DFT results

| Compound | Symmetry | Functional | Remark | Effective mass of electrons [m0] |
|---|---|---|---|---|
| monoclinic LuNbS4 | P2/c, no. 13 | OFR2 | - | 1.18 |
| orthorhombic In2SeS | Pmn21, no. 31 | r2SCAN+D3(BJ) | - | 0.26 |
| orthorhombic SrYCuS3 | Cmcm, no. 63 | LDA | - | 0.69 |
| tetragonal SrMg2P2 | I4/mmm, no. 139 | PBEsol | - | 0.27 |
| tetragonal GaB2N2P | I-4m2, no. 119 | PBEsol | doubtful | 0.40 |
| orthorhombic zirconium germanate (ZrGeO4) | Pmn21, no. 31 | r2SCAN+D3(BJ) | - | 0.43 |
| trigonal CaSnSeO6 | P312, no. 149 | r²SCAN | - | 0.48 |
| monoclinic HfSi2Ge3N8 | C2/m, no. 12 | TM | - | 0.26 |
| Ag4Cl3Br | I-42m | r²SCAN | - | 0.30 |
| trigonal barium metatantalate (BaTa2O6) | P-31m, no. 162 | LDA | - | 1.81 |
| tetragonal Rb2NaLiTe2 | P-4m2, no. 115 | r2SCAN-L | - | 0.26 |
| monoclinic InAl2S3 | C2/m, no. 12 | r2SCAN+D3(BJ) | - | 0.65 |